Simulation summary

compound	case	functional	remark	result
substitutional beryllium on an niobium site in a-NbN	averaged over sites	r2SCAN	not checked against measurements; a learned potential made the glass	E_f of the substitutional defect relative to bulk Be and bulk Nb 1.26 eV
gaseous MoCl5(thf)⁺	singlet, cation of: pentachloro(tetrahydrofuran)molybdenum	PBE0-D3(BJ)//ωB97X-D3(BJ)	-	electronic energy of the triplet state with respect to the singlet state 0.68 eV
baddeleyite-type HfO2	Zr–F defect pair (Zr_Hf–F_O), charge 0, spin 1/2, on the O site with 3 Hf at a mean 2.08 Å, about C1 symmetry, nucleus: O with 3 Hf at 2.12 to 2.25 Å and 1 Zr at 2.24 Å, 2.24 Å from the atom with the most spin	r²SCAN on HSE06 geometries	-	nuclear quadrupole coupling constant of ¹⁷O -0.54 MHz; N↑ − N↓ in the atom's Voronoi cell 0.068 electrons
step 1,3-cyclohexadiene* → cyclo[CH2CHCHCHCHCH]* + H* on Mo(110) bearing a precoverage of 5.3 I atoms per nm²	1.12 nm² cell, chd: 1,3-cyclohexadiene	harmonic transition-state theory on RPBE//rev-vdW-DF2	the layer rearranges into a higher form than its reference, and a lower one may exist; any barrier to entering the layer is left out; may be too fast, as any rise to the separated fragments isn't counted	log10 of the unblocked reaction probability per gas-surface encounter at 300 °C (no blocking by the layer) -23.2
the gas-phase silylation CrO2Cl2 + SiH2Cl2 → CrO2(SiHCl2)Cl + HCl	-	CCSD(T)//ωB97X-D3(BJ)	not checked against measurements; a species has a lower, rearranged form	molar reaction enthalpy ΔrH at T = 298 K 31.4 kJ/mol
a-In-Ga-O (cation ratio In:Ga = 1:5)	O atom (bonded to 3 Ga; 2.56 Å from the defect) at an O vacancy holding one H (charge -1; as H on metal; the missing O was bonded to 4 Ga; nearest metals Ga at 1.4 Å, Ga at 1.8 Å, Ga at 2.3 Å, Ga at 2.5 Å and Ga at 3.3 Å)	LAK on r²SCAN geometries	such values missed their lab check; a learned potential made the glass; it may ionize in a larger cell; metals trap two of the electrons, and in HSE06 such forms are almost never as stable as charge +1; the sign means little, as η is near 1	NQCC C_Q for ¹⁷O -4.49 MHz
Re-doped β-Ga2O3 (C2/m, 8.33% of Ga sites substituted, 3.2×10²¹ cm⁻³)	periodic supercell, dopant charge state q = 0, site next to 6 O, undoped r2SCAN cell parameters, SOC not included	TASK on r²SCAN geometries	not checked against measurements; one dopant per cell can't show mixed charge states	number of mobile carriers per dopant in the bands of the host 0.00
short-circuited capacitor of tetragonal P42/nmc ZrO2(100) with N-terminated TiN(111) electrodes	8 cation planes thick, clamped to the polar phase's lattice, pseudocubic indices, fourfold axis in the plane along the polar phase's long axis, rock-salt TiN strained to fit the film, abrupt single-domain model, at the wider of its two interfaces	r²SCAN+rVV10	not checked against measurements; an electrode reconstructed; the film reconstructed here	distance between the film's outermost cation plane and the first electrode plane 3.20 Å; buckling of the first electrode layer 0.27 Å; σ_Bader (electrode half next to the interface) 0.12 e/nm²; avg. Bader charge, outermost film O -1.28 e; z(outermost O) − z(outermost cations) in the film (z pointing outward) 0.77 Å